1. adsorbate-free Ru(0001) versus β-phase Si3N4(0001) with coverages of 6.0 OH nm⁻² and 6.0 NH nm⁻², initial uptake of (2,4-dimethylpentadienyl)(ethylcyclopentadienyl)ruthenium with no inhibitor, at 10 Pa precursor: transition-state theory on rev-vdW-DF2//r²SCAN+rVV10 (no better than guessing on published processes) (remark: this method missed its lab check on sticking probabilities; first steps on ideal surfaces, not a film's selectivity; the slab has a lower form; this approach missed its lab check on selectivity; uptake on Ru(0001) may be too high) log10(rate on Ru(0001) / rate on hydroxylated Si3N4) at 150 °C 12.8, log10(rate on Ru(0001) / rate on hydroxylated Si3N4) at 250 °C 10.0, log10(rate on Ru(0001) / rate on hydroxylated Si3N4) at 350 °C 8.2
2. gaseous B(tBu)Cl2, name: (tert-butyl)dichloroborane: CCSD(T)//ωB97X-D3(BJ) VIE 10.72 eV, AIE 9.77 eV
3. antiparallel bilayer SnS2 halfway between the AbC AcB and AbC BaC stackings, P = 1 GPa along the layer normal, ABC notation starting at the bottom, uppercase for anion sites: optB86b-vdW (remark: not checked against measurements; sensitive to the choice of valence shells) enthalpy difference ΔH with respect to the AbC AcB stacking order 28.92 meV per unit cell, vertical distance between the nearest atomic planes of adjacent layers 2.922 Å
4. silicon vacancy (V_Si) in the vicinity of the Si(110)-SiO2 interface, 4.7 Å into the Si from interface 1, at a site bonded to 4 Si: HSE06 (remark: one site in one model; this method missed its lab check) trap energy ET − EV for the -1/-2 transition, with respect to the a-SiO2 valence band 4.57 eV, E_CBM(a-SiO2) − ε(-1/-2) 2.90 eV